{"formula": "gas-phase reaction BiH2Br → BiH + HBr", "xc": "ωB97M-V//PBE0-D3(BJ)", "remark": "not checked against measurements; spin-orbit coupling is treated only roughly", "ΔH(298 K) of reaction [kJ/mol]": 89.5, "reaction free energy at 298 K and 1 bar [kJ/mol]": 56, "reaction free energy at 500 K and 1 bar [kJ/mol]": 33, "reaction free energy at 700 K and 1 bar [kJ/mol]": 10}
{"formula": "a-Ga-Zn-O (cation ratio Ga:Zn = 1:5)", "case": "Zn atom (bonded to 4 O; 3.89 Å from the defect) (the higher in coupling of 2 such) at interstitial H (charge +1; as a hydroxyl; nearest metals Zn at 2.6 Å, Zn at 2.7 Å, Zn at 2.8 Å, Zn at 3.0 Å and Zn at 3.0 Å)", "xc": "LAK on r²SCAN geometries", "remark": "such values missed their lab check; a learned potential made the glass; includes a lasting rearrangement of the glass", "⁶⁷Zn quadrupole coupling C_Q (eQV_zz/h) [MHz]": 17.8}
{"formula": "MoO2I adsorbate on Mo3Si(110), Si-terminated", "xc": "RPBE//rev-vdW-DF2", "remark": "the same calculation in rev-vdW-DF2 missed its lab check", "E_ads (negative if bound) [eV]": -3.11, "formation energy relative to Mo(s), HI(g), H2O(g) and H2(g) [eV]": -1.85}
{"formula": "gas-phase ion-pair formation e⁻ + WCl5(NCMe) → WCl5⁻ + MeCN⁺ + e⁻", "case": "NCMe: acetonitrile", "xc": "B2GP-PLYP-D3(BJ)//ωB97X-D3(BJ)", "remark": "not checked against measurements", "0 K thermochemical limit for the reaction [eV]": 9.70}
{"formula": "single gold atom on free-standing graphene with a C monovacancy under a 4% biaxial tensile strain", "case": "at the transition state for passing through", "xc": "r²SCAN+rVV10", "vertical distance from the sheet midplane [angstrom]": 0.00, "Bader charge on the Au atom [e]": 0.43, "Hirshfeld spin moment of Au [μ_B]": 0.17, "M_tot [μ_B]": 1, "nearest-neighbor Au–C distance [angstrom]": 1.88, "distortion energy of the sheet [eV]": 1.56}
{"formula": "organosilicate glass (SiCOH) with two methyl groups to three Si (modelled as Si27C18O45H54)", "case": "reaction Si-O + HBr → Si-Br + H-O of one molecule with one Si-O bond, at one 1.62 Å bond picked as typical, with the attacked Si bonded to 3 O and 1 C, and the leaving O to 2 Si at an angle of 150° to the bond, at the transition state", "xc": "r²SCAN+rVV10", "remark": "the glass is a bond-switching model", "QTAIM charge of the attacked Si center [e]": 2.98, "Bader charge of the leaving oxygen [e]": -1.44, "partial charge (Bader) on the molecule's Br [e]": -0.68, "Bader effective charge of the H atom that undergoes transfer [e]": 0.64}
{"formula": "one Cs atom on free-standing graphene with a four-atom hole (one C and its three neighbours) whose 6 rim atoms each carry one H", "xc": "r²SCAN+rVV10", "remark": "this method missed its lab check", "E_bind at the most favourable binding site, free-atom reference, positive when bound [eV]": 2.23, "energy of the transition state for crossing the sheet, with the free atom as zero [eV]": 1.01, "energy at the most stable site relative to bulk Cs [eV]": -1.45, "relative energy of the pass-through transition state (zero: Cs atom in its bulk) [eV]": 1.79, "lowest-energy-site energy with respect to an adatom on the pristine monolayer [eV]": -0.48, "saddle-point energy for permeation through the sheet, relative to an adatom on the pristine sheet [eV]": 2.76}
{"formula": "beta-Ga2O3", "sg": "C2/m, #12", "case": "N_O–V_O complex, in its lowest form at each charge", "xc": "hybrid DFT (HSE06)", "remark": "the supercell may bias an open shell's anisotropy; not checked against measurements", "minimum eigenvalue of the elastic dipole tensor P(q = +2), electron chemical potential at the VBM (positive for a defect that expands the host) [eV]": 5.8, "median eigenvalue of Pij for q = +2 and EF = Ev (positive = lattice expansion) [eV]": 8.6, "maximum eigenvalue of the elastic dipole tensor Pij for q = +2 and EF = E_VBM (positive = expansive) [eV]": 9.9}
{"formula": "BF3 adsorbed on β-Si3N4(0001) with 6.0 OH and 6.0 NH per nm²", "case": "coverage 0.67 per nm², intact", "xc": "r²SCAN+rVV10", "remark": "the surface is metastable, as it has a lower form; a bond of the surface opens", "adsorbate charge state from Bader charge analysis (net charge, electron gain negative) [e]": -0.09, "adsorption-induced vacuum level shift [eV]": 0.34}
{"formula": "splitting of Al(CH3)2* into co-products Al(CH3)* and CH3* on the (211) face of rhodium", "xc": "harmonic transition-state theory on rev-vdW-DF2", "remark": "this method missed its lab check on barriers", "log10 k_fwd (s⁻¹) at 200 °C": 12.5, "log10 k_fwd (s⁻¹) at 300 °C": 12.6, "log10 k_fwd (s⁻¹) at 400 °C": 12.6, "log10(k_rev/s⁻¹) at 300 °C, per site at unit coverages": 5.7}
{"formula": "In-Ga-Zn oxide (amorphous, 2:2:1 metal atomic ratio)", "case": "O atom (of a hydroxyl; neighbours Zn at 2.02 Å (which has 4 O), In at 2.12 Å (5 O); H at 0.978 Å; 0.98 Å from the defect) at interstitial H (charge +1; as a hydroxyl; nearest metals Zn at 2.4 Å, In at 2.4 Å, Zn at 2.6 Å, Ga at 2.7 Å and Zn at 2.9 Å)", "xc": "LAK on r²SCAN geometries", "remark": "such values missed their lab check; a learned potential made the glass", "C_Q (e²qQ/h) of ¹⁷O [MHz]": 6.49, "EFG asymmetry parameter η": 0.70}
{"formula": "Ge-H bond cleavage in Ge(SiH3)3-H (SiGe cluster model) by aqueous HF", "case": "3 further explicit waters, etchant at 1 mol/L, direct path with no adduct", "xc": "LC-ωPBE-D3(BJ)/SMD//B3LYP-D4", "remark": "this method missed its lab check; ωB97M-V's barriers for Ge and SiGe are far above those from measured etch rates", "Gibbs energy of activation at 25 °C taken as the largest increase from the reactants or any preceding minimum [kJ/mol]": 151.3, "log10 k (Eyring, per bond, k in s⁻¹, 25 °C, 1 M etchant)": -13.7}
{"formula": "cleavage of hydrogen from surface-bound MoO(OH), with MoO2 and H both staying adsorbed, on tetragonal MoSi2(112) terminated by silicon", "xc": "rev-vdW-DF2", "remark": "this method missed its lab check", "activation energy from the adsorbed reactant [eV]": 0.89}
{"formula": "bare RuAl(110)", "case": "O atom (in C5MoO5; bonded to C, and to Ru of the surface; one of 2 alike) of reacted Mo(CO)6 (split into C5MoO5 (on Al and Ru) and CO (on Al and Ru)), coverage 1.00 per nm²", "xc": "r²SCAN+rVV10", "remark": "other products may be lower", "d_O-C [angstrom]": 1.24, "adsorbate–surface O–Ru bond length [angstrom]": 2.14, "Δz above the uppermost heavy atom of the adsorbate-free surface [angstrom]": 2.1}
{"formula": "F⁻ production by DEA to gas-phase SiOF with SiO as the neutral fragment", "xc": "ωB97M-V//ωB97X-D3(BJ)", "remark": "not checked against measurements", "0 K thermochemical limit for the reaction [eV]": 0.14}
{"formula": "glassy SiO2 of low density", "case": "one N2 molecule, at one cell's lowest site, centred 3.29 Å from the nearest atom of the undisturbed glass, closest contact N to O 3.29 Å, at rest", "xc": "r²SCAN+rVV10", "remark": "the glass is a bond-switching model", "net charge of the molecule from Bader analysis [e]": 0.00, "bond length of the molecule [angstrom]": 1.112, "maximum atomic displacement of the glass [angstrom]": 0.02, "energy cost of deforming the glass [eV]": 0.00}